First-principles data

1. NbV2S3 (space group R32): PET-OMAD-S (machine-learned potential) heat of formation -1.0 eV/atom
2. Cu3AgGe2S4Te2 (space group P1): r2SCAN meta-GGA heat of formation -0.3 eV/atom
3. Rb3TeH (space group Pm-3m): WC (remark: doubtful: it includes the strain energy of another functional's geometry) heat of formation -0.7 eV/atom
4. HfZr3CN3 (space group Pmm2): PET-OMat-S (machine-learned potential) heat of formation -1.6 eV/atom
5. AgCuSn (space group Amm2): DFT (PBEsol) heat of formation 0.2 eV/atom
6. ScAg4Al (space group F-43m): OFR2 heat of formation -0.1 eV/atom
7. L12 TiPt3 (space group Pm-3m): MACE-MPA-0 (machine-learned potential) heat of formation -0.9 eV/atom
8. Na2AgPO4 (space group I-42m): r²SCAN+D3(BJ)-ATM (remark: doubtful: it includes the strain energy of another functional's geometry) heat of formation -2.0 eV/atom
9. YCuZn4 (space group R3m): r2SCAN meta-GGA heat of formation -0.2 eV/atom
10. Ca3Cd (space group Pm-3m): PET-OMat-S (machine-learned potential) heat of formation -0.1 eV/atom
11. ScTiPt4Al2 (space group P4/mmm): DFT (PBEsol) heat of formation -1.0 eV/atom
12. NbPd2Cu (space group P4/mmm): PET-OMat-S (machine-learned potential) heat of formation -0.1 eV/atom
13. V2MoRu (space group Fm-3m): WC heat of formation -0.3 eV/atom
14. LaPt5Al2 (space group I4/mmm): PET-OMat-S (machine-learned potential) heat of formation -1.0 eV/atom
15. La2Ga2AlAs5 (space group I-4m2): HSE06 hybrid DFT heat of formation -0.6 eV/atom
16. La2Mn2O3S2 (space group I4/mmm): DFT (PBEsol) (remark: not the ground state) heat of formation -2.2 eV/atom